{"compound": "tetragonal Al3GaIn2Sb6", "space_group": "P-4m2", "system": "neutral missing Sb atom (site 3 of 3), 24-site supercell, all Δμ = 0 relative to the elemental phases", "method": "DFT (LDA)", "remark": "doubtful: it includes the strain energy of another functional's geometry", "formation energy [eV]": 3.0}
{"compound": "tetragonal Ir4ZrMg3", "space_group": "P4/mmm", "system": "neutral Mg-on-Ir antisite defect, 32-site supercell, all Δμ = 0 relative to the elemental phases", "method": "r2SCAN+SOC", "remark": "doubtful: it includes the strain energy of another functional's geometry", "formation energy [eV]": 0.7}
{"compound": "monoclinic Ga2AgSc8", "space_group": "C2/m", "system": "neutral missing Ga atom, 33-site supercell, all Δμ = 0 relative to the elemental phases", "method": "PET-MAD-S 1.6 (machine-learned potential)", "formation energy [eV]": 2.0}
{"compound": "InAl5N5P", "space_group": "Cm", "system": "neutral H interstitial, 36-atom cell, from the pure elements", "method": "DFT-PBEsol", "formation energy [eV]": 1.7}
{"compound": "hexagonal RhSrAs", "space_group": "P6_3/mmc", "system": "neutral missing As atom, 24-site supercell, all Δμ = 0 relative to the elemental phases", "method": "DFT-PBEsol", "formation energy [eV]": 3.1}
{"compound": "orthorhombic Cd7MgTe8", "space_group": "Fmm2", "system": "neutral missing Te atom (site 1 of 4), 32-site supercell, all Δμ = 0 relative to the elemental phases", "method": "r2SCAN+rVV10", "formation energy [eV]": 2.9}
{"compound": "tetragonal Ni3Pt2Fe3", "space_group": "P4mm", "system": "neutral missing Pt atom (next to 8 Fe and 4 Ni), 32-site supercell, all Δμ = 0 relative to the elemental phases", "method": "DFT-PBEsol", "formation energy [eV]": 2.7}
{"compound": "orthorhombic ZnCd5STe5", "space_group": "Pmm2", "system": "neutral missing Cd atom (site 2 of 5), 24-site supercell, all Δμ = 0 relative to the elemental phases", "method": "DFT (LDA)", "remark": "doubtful: it includes the strain energy of another functional's geometry", "formation energy [eV]": 2.7}
{"compound": "orthorhombic Zn2Mg9Sr3", "space_group": "Immm", "system": "neutral missing Sr atom (17-fold site), 42-site supercell, all Δμ = 0 relative to the elemental phases", "method": "DFT-PBEsol", "remark": "doubtful", "formation energy [eV]": 1.5}
{"compound": "tetragonal InSbTe2", "space_group": "P4/mmm", "system": "neutral Sb-on-In antisite defect, 32-site supercell, all Δμ = 0 relative to the elemental phases", "method": "OFR2", "remark": "doubtful: it includes the strain energy of another functional's geometry", "formation energy [eV]": 0.8}
{"compound": "orthorhombic SnCuScS3", "space_group": "Cmc2_1", "system": "neutral missing Sn atom, 36-site supercell, all Δμ = 0 relative to the elemental phases", "method": "GAM", "remark": "doubtful: it includes the strain energy of another functional's geometry", "formation energy [eV]": 0.8}
{"compound": "rhombohedral CuIrMg2O6", "space_group": "R3", "system": "neutral missing Mg atom (site 1 of 2), 40-site supercell, all Δμ = 0 relative to the elemental phases", "method": "r2SCAN+SOC", "remark": "doubtful: it includes the strain energy of another functional's geometry", "formation energy [eV]": 7.2}
{"compound": "Na2FeSe2", "space_group": "Ibam", "system": "neutral Na vacancy, 30-atom cell, from the pure elements", "method": "DFT-PBEsol", "remark": "not the ground state", "formation energy [eV]": 1.8}
{"compound": "Ba2AuCu", "space_group": "Amm2", "system": "neutral Ba vacancy (6-fold site), 24-atom cell, from the pure elements", "method": "rev-vdW-DF2", "remark": "doubtful: it includes the strain energy of another functional's geometry", "formation energy [eV]": 1.9}
{"compound": "CsH4AlO2F4", "space_group": "C2/c", "system": "neutral F vacancy (site 1 of 2), 24-atom cell, from the pure elements", "method": "r2SCAN+D3(BJ)-ATM", "remark": "doubtful: a label or description may not fit the structure that was computed", "formation energy [eV]": 6.9}
{"compound": "Ba3Ir4Ge16", "space_group": "Fmmm", "system": "neutral Ge vacancy (site 4 of 4), 46-atom cell, from the pure elements", "method": "PET-OMAD-S (machine-learned potential)", "formation energy [eV]": 1.6}
{"compound": "trigonal NbTaZr2Te8", "space_group": "P-3m1", "system": "neutral missing Zr atom, 36-site supercell, all Δμ = 0 relative to the elemental phases", "method": "optB88-vdW", "remark": "doubtful: it includes the strain energy of another functional's geometry", "formation energy [eV]": 4.7}
{"compound": "Sn2Ge2STe3", "space_group": "R3m", "system": "neutral Ge vacancy (next to 3 S and 3 Te), 32-atom cell, from the pure elements", "method": "SevenNet-l3i5 (machine-learned potential)", "formation energy [eV]": 0.4}
{"compound": "monoclinic Ga7P3As2Sb2", "space_group": "Cm", "system": "neutral Sb-on-P antisite defect (site 2 of 3), 42-site supercell, all Δμ = 0 relative to the elemental phases", "method": "DFT (r2SCAN)", "formation energy [eV]": 0.5}
{"compound": "Ba2ScTaO6", "space_group": "P4/mmm", "system": "neutral Ta interstitial, 30-atom cell, from the pure elements", "method": "DFT (r2SCAN)", "remark": "doubtful: two programs disagree under PBEsol", "formation energy [eV]": 7.3}
{"compound": "hexagonal Y8Te", "space_group": "P-62m", "system": "neutral Te self-interstitial, 27-atom simulation cell, Y-rich chemical potentials", "method": "DFT (r2SCAN)", "formation energy [eV]": 2.1}
{"compound": "tetragonal BiBa7Sb2O2", "space_group": "I4/mmm", "system": "neutral missing O atom, 24-site supercell, all Δμ = 0 relative to the elemental phases", "method": "DFT-PBEsol", "formation energy [eV]": 6.4}
{"compound": "monoclinic KCsSe5", "space_group": "Cm", "system": "neutral missing Cs atom, 28-site supercell, all Δμ = 0 relative to the elemental phases", "method": "DFT-PBEsol", "formation energy [eV]": 2.8}
{"compound": "cubic ZnCu5O8", "space_group": "F-43m", "system": "neutral O self-interstitial, 28-site supercell, all Δμ = 0 relative to the elemental phases", "method": "DFT-PBEsol", "remark": "doubtful", "formation energy [eV]": 1.1}
{"compound": "Cd5Zn3Se8", "space_group": "Cm", "system": "neutral Se vacancy (site 8 of 8), 32-atom cell, from the pure elements", "method": "DFT-PBEsol", "formation energy [eV]": 2.7}
{"compound": "orthorhombic SnGe2Si4", "space_group": "Imm2", "system": "neutral Ge-on-Sn antisite defect (next to 2 Ge and 2 Si), 28-site supercell, all Δμ = 0 relative to the elemental phases", "method": "hybrid DFT (HSE06)", "remark": "doubtful: it includes the strain energy of another functional's geometry", "formation energy [eV]": -0.3}
{"compound": "tetragonal Ca4Sb2S", "space_group": "I-42d", "system": "neutral missing Ca atom, 28-site supercell, all Δμ = 0 relative to the elemental phases", "method": "MACE-MPA-0 (machine-learned potential)", "formation energy [eV]": 2.0}
{"compound": "tetragonal ThAsS", "space_group": "P4/nmm", "system": "neutral missing S atom, 24-site supercell, all Δμ = 0 relative to the elemental phases", "method": "hybrid DFT (HSE06)", "remark": "doubtful: it includes the strain energy of another functional's geometry", "formation energy [eV]": 4.6}
{"compound": "La5Rh2Au", "space_group": "Fmmm", "system": "neutral Au-on-Rh antisite (site 1 of 2), 32-atom cell, from the pure elements", "method": "DFT-PBEsol", "formation energy [eV]": 0.1}
{"compound": "hexagonal MnTaB4", "space_group": "P6/mmm", "system": "neutral B-on-Mn antisite defect, 48-site supercell, all Δμ = 0 relative to the elemental phases", "method": "hybrid DFT (HSE06)", "remark": "doubtful: it includes the strain energy of another functional's geometry", "formation energy [eV]": 3.8}
{"compound": "Y2Ru3PtSi4", "space_group": "P-4m2", "system": "neutral Si vacancy (next to 2 Pt, 2 Ru and 1 Si), 30-atom cell, from the pure elements", "method": "DFT-PBEsol", "formation energy [eV]": 3.5}
{"compound": "tetragonal Al11Ti5", "space_group": "P4mm", "system": "neutral missing Al atom (site 5 of 7), 32-atom simulation cell, Ti-rich chemical potentials", "method": "hybrid DFT (HSE06)", "remark": "doubtful: it includes the strain energy of another functional's geometry", "formation energy [eV]": 2.1}